Calculated properties

chalcopyrite ZnGeN$_{2}$, temperature: 300, grain: 20 by Boltzmann equation in r²SCAN -> Tr(κ$_{L}$)/3 at 300 K from DFT (r2SCAN) and the Boltzmann transport equation 64.12 W/(m K), lattice thermal conductivity along the least conductive direction at 300 K (BTE, r2SCAN) 61.54 W/(m K), lattice thermal conductivity anisotropy ratio κ$_{max}$/κ$_{min}$ at 300 K (BTE, r2SCAN) 1.13, r2SCAN BTE mode-averaged phonon linewidth normalized by frequency at 300 K 0.65 %, relative coherence contribution to the lattice thermal conductivity at 300 K (BTE, r2SCAN) 0.51 %, r2SCAN orientationally averaged lattice thermal conductivity κ$_{lat}$ for 20 nm grains at 300 K 8.2 W/(m K)
Be2GeSiN4 in C2221 by Boltzmann equation in the hybrid HSE06 -> relative weight of the Wigner coherence term in κ$_{lat}$ at 300 K (BTE with the HSE06 hybrid functional) 0.32 %, ratio of maximum to minimum directional lattice thermal conductivity at 300 K from the Boltzmann transport equation with HSE06 1.37, LTC in the most thermally resistive direction at 300 K from the phonon Boltzmann equation at the HSE06 level 58.72 W/(m K), mean relative phonon linewidth at 300 K (BTE, HSE06) 0.41 %, average lattice thermal conductivity at 300 K (HSE06) 68.3 W/(m K)
magnesium palladium arsenide MgPdAs in F$\bar{4}$3m, spin-orbit: if heavy by linear response in r²SCAN -> r2SCAN electron-phonon coupling constant λ including any spin-orbit correction 0.71
Ni$_{4}$SiB in P$\bar{6}$ by r²SCAN, harmonic -> r2SCAN-calculated lowest optical vibrational frequency at Γ (minus sign for imaginary modes) 22 1/cm, r2SCAN maximum zone-center phonon frequency without the nonanalytic correction 668 1/cm, lowest r2SCAN phonon frequency at zone-boundary points q = G/2 (negative if imaginary) -67 1/cm, largest-magnitude imaginary frequency in the r2SCAN phonon spectrum (shown as negative, 0 if none) -67 1/cm, maximum phonon energy ħω_max (r²SCAN) 671 1/cm
cesium germanide CsGe in C2/c, temperature: 300 by Boltzmann equation in PET-MAD, on a structure that the potential relaxed and DFT didn't -> directionally averaged lattice contribution to the thermal conductivity at 300 K (MLFF + BTE) 0.24 W/(m K), κ$_{L}$ along the highest-κ$_{L}$ direction (BTE, MLIP, 300 K) 0.26 W/(m K), Boltzmann-transport lattice thermal conductivity κ$_{l}$ along the poorest-conducting direction at 300 K from a machine-learned force field 0.22 W/(m K), ratio of κ$_{L}$ along the most conductive direction to that along the least conductive at 300 K (Boltzmann transport, ML interatomic potential) 1.20, direction-averaged LTC in the isotopically pure limit at 300 K (MLP-based phonon BTE) 0.24 W/(m K), average fractional linewidth Γ/ω at T = 300 K from the phonon BTE with an ML potential 7.62 %
ZnCN2 in Cmc21 by DFT (r2SCAN) -> G 22 GPa, Young's modulus E 61 GPa
SrV2O5 in Pmmn by hybrid DFT (HSE06) (remark: without scattering by spins) -> κ$_{ph}$(300 K) along a from HSE06 Boltzmann transport calculations 8.66 W/(m K), κ$_{L}$ along b at 300 K (BTE, HSE06) 6.46 W/(m K), c-axis κ$_{l}$ at T = 300 K obtained by solving the BTE at the HSE06 level 4.09 W/(m K), mean phonon thermal conductivity κ$_{ph}$ at 300 K for isotopically pure material (Boltzmann transport, HSE06) 6.43 W/(m K), HSE06 BTE lattice thermal conductivity κ$_{L}$ in the best-conducting direction at 300 K 8.66 W/(m K)
RuN$_{3}$Cl$_{2}$ (10$\bar{1}$) in C2/m by r²SCAN+rVV10 -> γ$_{surf}$ 0.10 J/m^2
tantalum germanide Ta$_{5}$Ge$_{3}$ in I4/mcm by DFT (r2SCAN) -> density ρ 14.12 g cm⁻³, formation energy ΔE$_{cp}$ relative to the most competing phases -52 meV/atom, energy of cohesion 6.85 eV per atom, electronic density of states at the Fermi level N(E$_{F}$) 0.38 per eV per atom
wurtzite GaAs in P63mc, (10-13) surface by DFT (r2SCAN) -> γ$_{surf}$ 0.79 J/m^2; vs measured: GaAs (zinc-blende, F-43m): surface energy = 0.86 J/m² ((110) face)
Y6FeSb2 in P-62m by DFT (r2SCAN) -> net spin moment 0.06 μB/atom
lanthanum gold bismuth antimonide La$_{3}$Au$_{3}$BiSb$_{3}$ in C2 by r²SCAN's bands fitted to HSE06's (with spin-orbit coupling) -> band-gap energy of the bands employed, from HSE06 with spin-orbit coupling (SOC) 0.64 eV
silver zinc indium telluride AgZn$_{2}$InTe$_{4}$ in I$\bar{4}$2m by hybrid DFT (HSE06) -> theoretical minimum direct band gap 1.52 eV
rubidium hafnium oxide Rb$_{2}$HfO$_{3}$ in Cmc2$_{1}$ by r²SCAN0 (remark: without LO-TO splitting) -> highest-frequency Γ mode without LO–TO splitting 820 1/cm
rhodium indium germanide Rh$_{3}$In$_{3}$Ge$_{4}$ in Im$\bar{3}$m, (211) face by DFT (r2SCAN) -> work function 4.32 eV
FeSbO3 in Cmc21 by r²SCAN+U -> density ρ 5.46 g cm⁻³, formation energy ΔE$_{cp}$ relative to the most competing phases 75 meV/atom
Fe$_{3}$Ni intermetallic in Pm$\bar{3}$n, (111) face by DFT (r2SCAN) -> work function 4.09 eV
AlZnON in Pna2$_{1}$ by r²SCANh -> theoretical bandgap energy 3.29 eV
PbIn$_{3}$Ni$_{4}$TiZr$_{3}$Li$_{3}$ in Cm, temperature: 300, bands: hse06, carriers: holes, doping: 19 by r²SCAN's bands fitted to HSE06's (with spin-orbit coupling) -> band-gap energy of the bands employed, from HSE06 with spin-orbit coupling (SOC) 0.65 eV
magnesium zinc oxide MgZn$_{2}$O$_{3}$ in P3m1 by DFT (r2SCAN) -> E$_{f}$ -2.04 eV per atom
barium iridium boride BaIr$_{2}$B$_{2}$ in Fddd by r²SCAN, with independent particles -> imaginary part of the film's refractive index at 248 nm 1.68, thin-film refractive index (n) at λ = 248 nm 2.12
cesium lanthanum silver telluride CsLa$_{2}$Ag$_{3}$Te$_{5}$ in Cmcm by r²SCAN+rVV10 -> density ρ 6.32 g cm⁻³, formation energy ΔE$_{cp}$ relative to the most competing phases -8 meV/atom, energy of cohesion 3.97 eV per atom
Ga$_{3}$Ge$_{2}$As$_{3}$H$_{4}$Cl$_{4}$ in P3m1 by hybrid DFT (HSE06) -> theoretical minimum direct band gap 1.64 eV, theoretical E$_{g}$ (with SOC) 1.54 eV
AlSiS in R$\bar{3}$m, orbitals: Al S Si by the single-layer tool (HSE06, on r²SCAN+D4's structure) -> HSE06 energy gap of a single layer in vacuum 1.64 eV
lithium indium arsenide Li$_{5}$In$_{10}$As in P4/mmm by r²SCAN+rVV10 -> width of the spectral range with hyperbolic behavior 0.00 eV, CIELAB chroma 1, L* value 92, redness (a*) -1, b* 0.0, minimum plasma energy over polarizations 3.13 eV
KMn4As3 in P4/mmm by DFT (r2SCAN) -> volume 22.0 Å³ per atom
nickel titanium oxide Ni$_{6}$TiO$_{8}$ in Fm$\bar{3}$m by r²SCAN+U+rVV10 -> density ρ 6.03 g cm⁻³, formation energy ΔE$_{cp}$ relative to the most competing phases 57 meV/atom
MgLiCs$_{3}$Se$_{2}$I$_{2}$ in I$\bar{4}$m2, carriers: electrons, per-atom: 0.1 by DFT (PBEsol) -> superconducting transition temperature at a doping of 0.1 electrons per atom 1.1 K, anisotropic T$_{c}$ at a doping of 0.1 electrons per atom 2.0 K, EPC constant λ for n-type doping of 0.1 electrons/atom 0.54, α²F-weighted log-average phonon energy with 0.1 extra electrons per atom 6.9 meV
zinc-blende InP in F-43m, (311) surface by r²SCAN+rVV10 (remark: may be polar) -> γ$_{surf}$ 1.03 J/m^2; vs measured: InP (F-43m): surface energy = 0.86 J/m² ((110) face, fracture surface energy)
Sc$_{3}$MgZr$_{4}$Tc$_{16}$ intermetallic in P3m1 by DFT (r2SCAN) -> G 38 GPa, Young's modulus E 109 GPa
MnMgTeO$_{6}$ in P312 by r²SCAN+U -> net spin moment 0.00 μB/atom
barium bismuth copper selenide BaBiCuSe$_{3}$ in Pnma by DFT (r2SCAN) -> volume 27.0 Å³ per atom